DFT results

- hexagonal YAuSi (#186), (10-12) surface: RPBE activation barrier E_a for dissociating gaseous NH3 on the surface, calculated with the RPBE functional 0.27 eV, DFT-RPBE NH3 dissociation barrier relative to the adsorbed molecule 1.08 eV, E_TS for NH3 dissociation in RPBE 0.27 eV, adsorption energy of intact NH3 (RPBE) -0.81 eV, RPBE dissociative adsorption energy of NH3 (adjacent fragments) -0.82 eV
- BaZnSi (P63/mmc), (0001) surface: RPBE activation barrier E_a for dissociating gaseous NH3 on the surface, calculated with the RPBE functional 0.30 eV, DFT-RPBE NH3 dissociation barrier relative to the adsorbed molecule 0.74 eV, E_TS for NH3 dissociation in RPBE 0.30 eV, adsorption energy of intact NH3 (RPBE) -0.44 eV, RPBE dissociative adsorption energy of NH3 (adjacent fragments) -0.88 eV
- Ba3Al2Si2 (Immm), (001) surface: RPBE activation barrier E_a for dissociating gaseous NH3 on the surface, calculated with the RPBE functional 0.42 eV, DFT-RPBE NH3 dissociation barrier relative to the adsorbed molecule 0.80 eV, E_TS for NH3 dissociation in RPBE 0.42 eV, adsorption energy of intact NH3 (RPBE) -0.37 eV, RPBE dissociative adsorption energy of NH3 (adjacent fragments) -0.67 eV
- hexagonal ThNiCu (#187), (10-11) surface: RPBE activation barrier E_a for dissociating gaseous NH3 on the surface, calculated with the RPBE functional 0.22 eV, DFT-RPBE NH3 dissociation barrier relative to the adsorbed molecule 0.77 eV, E_TS for NH3 dissociation in RPBE 0.22 eV, adsorption energy of intact NH3 (RPBE) -0.55 eV, RPBE dissociative adsorption energy of NH3 (adjacent fragments) -0.88 eV
- tetragonal NdMgSnSb (#129), (102) surface: RPBE (remark: on (102), nearest to Nd and Sn) activation barrier E_a for dissociating gaseous NH3 on the surface, calculated with the RPBE functional 0.27 eV, DFT-RPBE NH3 dissociation barrier relative to the adsorbed molecule 1.07 eV, E_TS for NH3 dissociation in RPBE 0.27 eV, RPBE dissociative adsorption energy of NH3 (adjacent fragments) -0.80 eV
- ThCr2Si2-type ScCo2Si2, (001) surface: RPBE activation barrier E_a for dissociating gaseous NH3 on the surface, calculated with the RPBE functional 0.36 eV, DFT-RPBE NH3 dissociation barrier relative to the adsorbed molecule 1.06 eV, E_TS for NH3 dissociation in RPBE 0.36 eV, adsorption energy of intact NH3 (RPBE) -0.70 eV, RPBE dissociative adsorption energy of NH3 (adjacent fragments) -0.74 eV
- PrZrGe (I4/mmm), (001) surface: RPBE (remark: on (001), nearest to Ge and Pr) activation barrier E_a for dissociating gaseous NH3 on the surface, calculated with the RPBE functional 0.49 eV, DFT-RPBE NH3 dissociation barrier relative to the adsorbed molecule 1.00 eV, E_TS for NH3 dissociation in RPBE 0.49 eV
- orthorhombic BaLaGe (#62), (101) surface: RPBE activation barrier E_a for dissociating gaseous NH3 on the surface, calculated with the RPBE functional 0.28 eV, DFT-RPBE NH3 dissociation barrier relative to the adsorbed molecule 0.78 eV, E_TS for NH3 dissociation in RPBE 0.28 eV, adsorption energy of intact NH3 (RPBE) -0.50 eV, RPBE dissociative adsorption energy of NH3 (adjacent fragments) -1.99 eV
- hexagonal SrZnSi (#194), (0001) surface: RPBE activation barrier E_a for dissociating gaseous NH3 on the surface, calculated with the RPBE functional 0.19 eV, DFT-RPBE NH3 dissociation barrier relative to the adsorbed molecule 0.76 eV, E_TS for NH3 dissociation in RPBE 0.19 eV, adsorption energy of intact NH3 (RPBE) -0.57 eV, RPBE dissociative adsorption energy of NH3 (adjacent fragments) -1.04 eV
- Ca3NiCu2 (C2/c), (010) surface: RPBE activation barrier E_a for dissociating gaseous NH3 on the surface, calculated with the RPBE functional 0.29 eV, DFT-RPBE NH3 dissociation barrier relative to the adsorbed molecule 0.78 eV, E_TS for NH3 dissociation in RPBE 0.29 eV, adsorption energy of intact NH3 (RPBE) -0.49 eV, RPBE dissociative adsorption energy of NH3 (adjacent fragments) -1.05 eV
- LaBe2Si2 (I4/mmm), (103) surface: RPBE activation barrier E_a for dissociating gaseous NH3 on the surface, calculated with the RPBE functional 0.41 eV, DFT-RPBE NH3 dissociation barrier relative to the adsorbed molecule 1.16 eV, E_TS for NH3 dissociation in RPBE 0.41 eV, adsorption energy of intact NH3 (RPBE) -0.75 eV, RPBE dissociative adsorption energy of NH3 (adjacent fragments) -0.79 eV
- tetragonal ZrTiGe (#139), (001) surface: RPBE activation barrier E_a for dissociating gaseous NH3 on the surface, calculated with the RPBE functional 0.34 eV, DFT-RPBE NH3 dissociation barrier relative to the adsorbed molecule 0.97 eV, E_TS for NH3 dissociation in RPBE 0.34 eV, adsorption energy of intact NH3 (RPBE) -0.63 eV, RPBE dissociative adsorption energy of NH3 (adjacent fragments) -1.05 eV
- tetragonal Ba2Zn (#139), (001) surface: RPBE activation barrier E_a for dissociating gaseous NH3 on the surface, calculated with the RPBE functional 0.85 eV, DFT-RPBE NH3 dissociation barrier relative to the adsorbed molecule 1.25 eV, E_TS for NH3 dissociation in RPBE 0.85 eV, adsorption energy of intact NH3 (RPBE) -0.40 eV, RPBE dissociative adsorption energy of NH3 (adjacent fragments) -0.89 eV
- Ba2Ge (Pnma), (001) surface: RPBE activation barrier E_a for dissociating gaseous NH3 on the surface, calculated with the RPBE functional 0.36 eV, DFT-RPBE NH3 dissociation barrier relative to the adsorbed molecule 0.77 eV, E_TS for NH3 dissociation in RPBE 0.36 eV, adsorption energy of intact NH3 (RPBE) -0.41 eV, RPBE dissociative adsorption energy of NH3 (adjacent fragments) -0.83 eV
- hexagonal LaCuSi (#194), (10-12) surface: RPBE activation barrier E_a for dissociating gaseous NH3 on the surface, calculated with the RPBE functional 0.31 eV, DFT-RPBE NH3 dissociation barrier relative to the adsorbed molecule 0.90 eV, E_TS for NH3 dissociation in RPBE 0.31 eV, adsorption energy of intact NH3 (RPBE) -0.59 eV, RPBE dissociative adsorption energy of NH3 (adjacent fragments) -1.16 eV